At the rev-vdW-DF2 level, BuSH adsorbed on bare θ-TaN(0001), ending in Ta (coverage 1.12 per nm², intact) (remark: the surface is metastable, as it has a lower form; at best metastable, as a reacted form is lower in r2SCAN+rVV10) shows a minimum S-Ta distance between adsorbate S and surface Ta of 2.46 Å.
According to r2SCAN ΔSCF on r2SCAN+rVV10 geometries, an As atom (bonded to 3 Ir of the surface) of reacted AsH3 (split into As (on Ir) and 3 × H (on Ir)) on clean (111) surface of iridium (coverage 0.98 per nm²) (remark: its lab check passed, but had no case like this; its calibration, in a metal, may not carry over; other products may be lower) has an As 3d5/2 core-level binding energy relative to EF (calibrated against one experimental peak) of 40.65 eV.
At the r²SCAN level, an O atom (bonded to 2 Ga and 1 Zn; 3.12 Å from the defect) at an O vacancy holding one H (charge +1; as H on metal; the missing O was bonded to 3 Ga; nearest metals Ga at 1.8 Å, Ga at 2.0 Å, Ga at 2.3 Å, Ga at 3.3 Å and Zn at 3.4 Å) in amorphous Ga-Zn-O with Ga:Zn = 2:1 (remark: such values missed their lab check; a learned potential made the glass) shows a ¹⁷O QCC (C_Q) of 5.87 MHz and an asymmetry parameter η of the electric field gradient tensor of 0.58.
At the PBE0-D3(BJ)/SMD//B3LYP-D4 level, Si(OH)₂F–OSiH₃ + H2O (aqueous Si–O cleavage assisted by HF, SiO₂ cluster model) (3 further explicit waters, etchant at 1 mol/L, associative path) (remark: this method missed its lab check) shows an effective activation Gibbs energy at 25 °C (maximum rise above the lowest preceding minimum, reactants included) of 66.7 kJ/mol and a log10 of the reaction rate per bond in 1/s from the Eyring equation at 25 °C with 1 M etchant of 1.1.
At the detailed balance with unit sticking on optB88-vdW//rev-vdW-DF2 level, PtF₃ on the Si-terminated PtSi(011) surface (axes b < a < c) (remark: the same calculation in rev-vdW-DF2 missed its lab check on binding energies; some starts fell apart, so it may be short-lived) shows a base-10 logarithm of the desorption rate constant in s⁻¹ at 200 °C of -38.1, a base-10 logarithm of the desorption rate constant in s⁻¹ at 300 °C of -28.4 and a base-10 logarithm of the desorption rate constant in s⁻¹ at 400 °C of -21.6.
At the HSE06+rVV10 on r2SCAN+rVV10 geometries level, Li (single atom) / free-standing pristine 1L 1T-PtS₂ (remark: the same calculation in r2SCAN+rVV10 missed its lab check) shows a binding energy at the most stable site, relative to the free atom (positive = bound) of 2.10 eV and a transition-state energy for penetration relative to the free atom of 0.48 eV.
According to r2SCAN ΔSCF on HSE06 geometries, a Si atom (bonded to 4 N at 1.70 to 1.80 Å; 1.8 Å from the defect's centre; 2.6 Å into the amorphous Si3N4 from the interface at the metal face (0001) of Al0.25Ga0.75N) at an N dangling bond (backed by two Si) (charge -1; 3.2 Å into the amorphous Si3N4 from the interface at the metal face (0001) of Al0.25Ga0.75N) in a stack of Si₃N₄/Al₀.₂₅Ga₀.₇₅N (polar faces) (remark: atoms' shifts narrowly missed their lab check; one small model of the interface; the defect has rebonded away from its first site; the frozen core made Si's shifts 12% too large in test molecules) has a Si 2p CLS vs. the same atom with the defect absent of -0.83 eV.
At the RPBE on r2SCAN geometries level, titanium interstitial in amorphous Ta₂N (relaxed from the largest voids, mean over sites) (remark: the same calculation in r2SCAN missed its lab check; a learned potential made the glass; the glass settled further at some sites; single hops understate the barrier to diffusion) shows a smallest single-jump activation barrier of 1.32 eV and a solution energy at the saddle point of the lowest-barrier hop, relative to bulk Ti of 0.64 eV.
According to HSE06+rVV10 on r2SCAN+rVV10 geometries, free-standing monolayer h-BN with a four-atom hole (one N and its three neighbours) whose 6 rim atoms each carry one H, plus one adsorbed Mg atom (where it lands, in a periodic sheet of 74 atoms) has an absolute HOMO level on the vacuum scale, atom side of -5.17 eV and a lowest unoccupied level relative to vacuum on the atom side of -1.58 eV.
According to HSE06 on r2SCAN geometries, a Zn atom (bonded to 5 O; 2.98 Å from the defect) at interstitial H (charge -1; as H on metal; nearest metals In at 1.9 Å, Zn at 1.9 Å, Zn at 3.0 Å, In at 3.1 Å and In at 3.3 Å) in amorphous In-Ga-Zn-O (In:Ga:Zn = 5:1:6) (remark: such values missed their lab check; a learned potential made the glass; usually not the lowest form at this charge; the sign means little, as η is near 1) has a nuclear quadrupole coupling constant C_Q of ⁶⁷Zn of -19.7 MHz.
According to rev-vdW-DF2, Al(acac)(CH₃)₂ on the Rh(111) surface (acac: acetylacetonate) (remark: this method missed its lab check on binding energies; a bond is so stretched that an adsorbate may be little more than its pieces; some starts fell apart, so it may be short-lived) has a harmonic Gibbs free energy of adsorption at 10 Pa and 200 °C of -0.60 eV, a harmonic Gibbs free energy of adsorption at 10 Pa and 300 °C of -0.26 eV and a harmonic Gibbs free energy of adsorption at 10 Pa and 400 °C of 0.08 eV.
At the r2SCAN on r2SCAN+rVV10 geometries level, a Cl atom (in ClHHfO; bonded to Hf; accepting an H bond from O) of the adsorbed product of the step (O)2HfCl2* + H2O → (O)2HfCl(OH)* + HCl (earlier: HfCl4 binds at O-H and loses Cl as HCl, then the grafted group loses Cl as HCl to another O-H) on OH-terminated amorphous SiO₂ (4.1 OH nm⁻²) (coverage 0.69 per nm²) (remark: one small patch, and a learned potential made the glass; the surface is metastable, as it has a lower form; the product may have lower forms) shows a ground-state Bader charge of Cl of -0.70 e, a Bader atomic charge q(Cl) in the core-hole final state, hole charge counted of 0.07 e and an extra electrons in the adsorbate's Bader volumes with the core hole relative to the ground state (overestimate of charge transfer) of 0.21.
At the LAK on r2SCAN geometries level, a Ga atom (neighbours O at 1.80, 1.87 and 1.92 Å; nearest metal Ga at 2.95 Å; 1.87 Å from the defect) with the most spin in its sphere at an O vacancy (charge +1; the missing O was bonded to 1 In, 1 Ga and 1 Zn; nearest metals Zn at 1.7 Å, Ga at 1.9 Å, In at 2.6 Å, Ga at 3.0 Å and Ga at 3.0 Å) in amorphous In-Ga-Zn-O (In:Ga:Zn = 1:3:2) (remark: not checked against measurements; a learned potential made the glass; the isotropic part lacks core polarization; this form is never the stable one in HSE06) shows an A_iso(⁶⁹Ga) of 1737 MHz, a smallest-magnitude principal value of the ⁶⁹Ga hyperfine tensor of 1666 MHz, a gallium-69 principal hyperfine parameter A of intermediate magnitude of 1669 MHz and a gallium-69 principal hyperfine parameter A of largest magnitude of 1875 MHz.
At the r2SCAN+rVV10 level, a (10-10)-cut slab of B4 (wurtzite, P63mc) ZnO with 5 cationic layers and vacuum on both sides (bare) (remark: not checked against measurements) shows an average bond distance in metal layer 1 counting inward from the surface (mean of top and bottom) of 1.922 Å, an average bond distance in metal layer 2 counting inward from the surface (mean of top and bottom) of 1.969 Å and an average bond distance in metal layer 3 counting inward from the surface (mean of top and bottom) of 1.969 Å.
At the LDA on r2SCAN+rVV10 geometries level, Mg in place of Ga at the 180° domain wall on (21-30) in wurtzite GaN (an IDB* with a kink every 2½ cells, whose step moves those kinks, charge -1, one defect per 87 Å² of wall) (remark: not checked against measurements) shows a clean-wall barrier for an equal wall area of 1.146 eV.
At the LDA on r2SCAN geometries level, the intrinsic stacking fault on (111) in Si in Fd-3m (with 10×10²⁰ free holes per cm³) (remark: not checked against measurements) shows a fault energy per unit area of 25.9 mJ/m².
According to GGA-PBEsol, As at the Si position (AsSi) in fluorite-type CoSi₂ in #225 (remark: not checked against measurements) has an isotropic elastic dipole (positive for lattice expansion) of 3.3 eV.
According to r²SCAN, an O vacancy defect (VO) in sinoite (Si₂N₂O) (charge 0, atom: N with 3 Si at 1.73 to 1.76 Å, 2.5 Å from the defect) (remark: the vacancy's electrons may be shared out unevenly) has a ground-state Bader charge of N of -2.30 e and a N Bader charge variation ΔQ with respect to the perfect lattice of 0.01 e.
According to HSE06 (relaxed in HSE06), V_O in a-InGaZnO₄ (168-atom sample no. 1, Fermi level at the conduction band minimum, against ½O2) (remark: a learned potential made the glass; not checked against measurements; the highest saddle's energy is only estimated) has an E_form,min + E_mig (long-range), charge +2 of 3.65 eV.
At the ωB97M-V/SMD//B3LYP-D4 with no outer waters level, the aqueous [Ru(C₁₀H₈N₂)(H₂O)₄]³⁺ ion (octahedral, doublet, ligand bound by 2 ring N; ligand, in any protonation state: 2,2′-bipyridine) shows a Ru IAO atomic charge of 1.34 e, an intrinsic atomic orbital charge on the 2,2′-bipyridine ligand of 0.72 e, a ⟨q_IAO⟩ of the H₂O ligands of 0.23 e, a most positive H atomic charge (IAO) of 0.460 e and a spin population ρs(Ru) of 0.94.
At the optB88-vdW//r2SCAN+rVV10 level, a full inhibitor layer of aniline (bound by aniline → C6H6N* + H*, opening a bond of the surface) on Si₀.₅Ge₀.₅(100)-2×1 surface with one hydrogen atom bonded to each end of every dimer (1.22 nm² cell, 3.3 molecules per nm²) (remark: r2SCAN+rVV10 missed its lab check on layers' densities and losses; this layer may not form) shows a reaction energy per molecule, averaged over the layer of -0.64 eV and a reaction energy for re-adsorption of the most weakly bound molecule of -0.54 eV.
According to ωB97M-V//r2SCAN+rVV10, the reaction Hf* + 4 F* + 2 Zn(C2H5)2(g) → Hf vacancy + HfF2(C2H5)2(g) + 2 ZnF(C2H5)(g) at a top Hf atom (originally bonded to 6 F) on amorphous HfF₄ (1.39 nm² cell) (remark: r2SCAN+rVV10 missed its lab check on which materials etch; one site of one small amorphous model) has a ΔE_rxn per atom removed (overall reaction) of 5.27 eV.
At the LC-ωPBE-D3(BJ)/SMD//B3LYP-D4 level, GeH(GeH₃)₂-H oxidation at the Ge-H bond (Ge cluster model, oxidant: HO₂⁻, solvent: water) (3 further explicit waters, etchant at 1 mol/L, one-step oxidation) (remark: this method missed its lab check; the change with temperature is unreliable; B3LYP-D4 and ωB97M-V disagree, so the saddle may be misplaced; ωB97M-V's barriers for Ge and SiGe are far above those from measured etch rates) shows a log10 of the reaction rate per bond in 1/s from the Eyring equation at 80 °C with 1 M etchant of -11.8.
According to HSE, Sb at the N position (SbN) in β-Si₃N₄ (charge +1, spin 1/2, on the N site with 3 Si at a mean 1.74 Å, about Cs symmetry, nucleus: Si with 4 N at 1.70 to 1.84 Å, 4.99 Å from the atom with the most spin) (remark: this charge is never the stable one; the isotropic part lacks core polarization) has an isotropic HFCC of ²⁹Si of -12.1 MHz and a silicon-29 dipolar hyperfine coupling constant (A∥ − A_iso)/2 of -0.94 MHz.